Calculated properties

formula; space group; case; theory; ionization potential [eV]
BaAg2SiS4; I222; (010) surface; r²SCAN; 5.28
Ag2TeO3; P21/c; (100) surface; r²SCAN; 5.16